Formula, Space group, Case, Functional, Remark, Surface energy σ [J/m2]
Ta9Nb2, C2/m, "(001) surface plane, 10.9 Å film", DFT (r2SCAN), -, 2.9
Fe3Pt2, I4/mmm, "(101) surface plane, 7.9 Å film", WC, doubtful: it includes the strain energy of another functional's geometry, 2.6
Pd4AuIn, C2/m, "(100) surface plane, 16.8 Å film", DFT (r2SCAN), -, 1.6
CoPtCu, P4mm, "(110) surface plane, 3.8 Å film", hybrid DFT (HSE06), doubtful: it includes the strain energy of another functional's geometry, 1.7
Y6N5F, C2/m, "(010) surface, 10.3 Å film", DFT (PBEsol), -, 2.7
Ag2HgSiSeTe3, Cm, "(010) surface plane, 13.1 Å film", DFT (PBEsol), -, 0.3
Sr4Mg5La, P4/mmm, "(110) surface plane, 5.7 Å film", PET-MAD-S 1.6 (machine-learned potential), -, 0.5
Au4InSi, P-1, "(100) surface, 13.4 Å film", DFT (PBEsol), "doubtful: the cells may differ in a second way, such as a distortion that only some of them made, so their differences needn't come from the stated change", 0.7
ordered In0.25Ga0.75, I4/mmm, "(100) surface plane, 10.2 Å film", HISS, doubtful: it includes the strain energy of another functional's geometry, 0.6
Rb2UO4, I4/mmm, "(100) surface plane, 10.8 Å film", optB86b-vdW, doubtful: it includes the strain energy of another functional's geometry, 0.7
Ti3Zn2N, P4132, "(001) surface plane, 6.8 Å film", DFT (r2SCAN), -, 2.2
BaAlSiF, P4/nmm, "(101) surface plane, 11.5 Å film", DFT (PBEsol), -, 0.7
ZrGa2Al3, C2/c, "(001) surface plane, 15.6 Å film", HSE12s, doubtful: it includes the strain energy of another functional's geometry, 0.8
Co4Ga3Ge, P4/mmm, "(110) surface plane, 6.0 Å film", hybrid DFT (HSE06), doubtful: it includes the strain energy of another functional's geometry, 0.9
MnAl3, P42/mnm, "(100) surface plane, 9.3 Å film", DFT (PBEsol), -, 1.9
gamma-BeCu, -, "(110) surface plane, 15.1 Å film", DFT (LDA), doubtful: it includes the strain energy of another functional's geometry, 2.2